Calculated properties

Formula & Space group & Functional & Remark & Excess enthalpy over a mechanical mixture of P-62m FeNiAs and P-62m FeNiSb [meV/atom] \\
\hline
As₂Fe₃Ni₃Sb & P-62m & HSE06 & not the ground state; doubtful: the cell and its end members may not have kept one structure & -0.964 \\